MnPt₃Ni₄ [P4/mmm], -0.5% (001) biaxial strain by DFT-LDA (remark: not the ground state; doubtful) -> E_MCA (positive: easy axis, negative: easy plane) 0.106 meV atom⁻¹, magnetocrystalline anisotropy constant K (K > 0 for an easy axis) 1.420 MJ/m³, μ_orb of the most magnetic element 0.008 Bohr magnetons, E_strained − E_unstrained -2.605 meV atom⁻¹, avg. in-plane stress (+ = tension) 2.740 GPa
FePdS2 [P-6m2], at 4 GPa by DFT (PBEsol) (remark: doubtful) -> E_MCA (positive: easy axis, negative: easy plane) -0.034 meV atom⁻¹
isoferroplatinum (FePt₃), +0.8% (001) biaxial strain by DFT (PBEsol) (remark: not the ground state; doubtful) -> E_MCA (positive: easy axis, negative: easy plane) -0.136 meV atom⁻¹, magnetocrystalline anisotropy constant K (K > 0 for an easy axis) -1.512 MJ/m³, μ_orb of the most magnetic element 0.076 Bohr magnetons [measured: FePt3 (chemically disordered, Fm-3m): magnetic anisotropy constant = 0.006 MJ/m³ (film, uniaxial Ku, disordered by ion irradiation)]
Mn₂PtPdNi₂ [P4/mmm] by DFT-LDA (remark: doubtful) -> E_MCA (positive: easy axis, negative: easy plane) 0.356 meV atom⁻¹, magnetocrystalline anisotropy constant K (K > 0 for an easy axis) 4.615 MJ/m³
Sc₂MnCuC [P4/mmm] by DFT (PBEsol) (remark: not the ground state; doubtful) -> E_MCA (positive: easy axis, negative: easy plane) -0.057 meV atom⁻¹
Sc₃CoIn₂ [P4/mmm], at 10 GPa by DFT (PBEsol) (remark: doubtful: differences from other cells or methods may come from unequal k-meshes, smearings or other settings) -> E_MCA (positive: easy axis, negative: easy plane) 0.000 meV atom⁻¹, magnetocrystalline anisotropy constant K (K > 0 for an easy axis) 0.004 MJ/m³
Pd4Ni3Ga [I4/mmm] by DFT (PBEsol) (remark: doubtful) -> E_MCA (positive: easy axis, negative: easy plane) 0.003 meV atom⁻¹, magnetocrystalline anisotropy constant K (K > 0 for an easy axis) 0.031 MJ/m³
FePt₂Zn [P4/mmm], +2.4% (001) biaxial strain, out-of-plane dimension fixed by DFT (PBEsol) (remark: doubtful) -> E_MCA (positive: easy axis, negative: easy plane) -0.091 meV atom⁻¹, magnetocrystalline anisotropy constant K (K > 0 for an easy axis) -1.008 MJ/m³
FeIr6Cu [P4/mmm], on the lattice of FePt6Cu by DFT (PBEsol) (remark: doubtful) -> E_MCA (positive: easy axis, negative: easy plane) -0.070 meV atom⁻¹, magnetocrystalline anisotropy constant K (K > 0 for an easy axis) -0.786 MJ/m³
MnCu3Al2 [P4/mmm], on the lattice of MnRu3Al2 by DFT (PBEsol) (remark: doubtful) -> E_MCA (positive: easy axis, negative: easy plane) -0.002 meV atom⁻¹, magnetocrystalline anisotropy constant K (K > 0 for an easy axis) -0.030 MJ/m³
CrPt₆Tl [P4/mmm] by DFT (PBEsol) (remark: doubtful) -> E_MCA (positive: easy axis, negative: easy plane) -0.017 meV atom⁻¹, magnetocrystalline anisotropy constant K (K > 0 for an easy axis) -0.178 MJ/m³
CrIr₇ [Fm-3m], +3% (111) biaxial strain by DFT (PBEsol) (remark: doubtful) -> E_MCA (positive: easy axis, negative: easy plane) 0.016 meV atom⁻¹
Mn₂CoZnC [P4/mmm] by DFT-LDA (remark: doubtful) -> E_MCA (positive: easy axis, negative: easy plane) 0.227 meV atom⁻¹, magnetocrystalline anisotropy constant K (K > 0 for an easy axis) 3.570 MJ/m³, μ_orb of the most magnetic element 0.068 Bohr magnetons
ordered FeIr₂Ga₀.₅Al₀.₅ [P4/mmm] by DFT (PBEsol) (remark: doubtful) -> E_MCA (positive: easy axis, negative: easy plane) -0.017 meV atom⁻¹, magnetocrystalline anisotropy constant K (K > 0 for an easy axis) -0.199 MJ/m³
1T-vanadium(IV) telluride, +1% [0001] uniaxial strain, lateral dimensions fixed by rev-vdW-DF2 (remark: doubtful) -> E_MCA (positive: easy axis, negative: easy plane) -0.209 meV atom⁻¹